Simulation summary

Within r2SCAN, Ba5AgAu2 in I4/mcm is found to have a single-crystal elastic constant C11 of 29.5 GPa, a single-crystal elastic constant C12 of 15.0 GPa, a single-crystal elastic constant C13 of 16.4 GPa, a single-crystal elastic constant C33 of 28.0 GPa, a single-crystal elastic constant C44 of 4.5 GPa and a single-crystal elastic constant C66 of 8.3 GPa.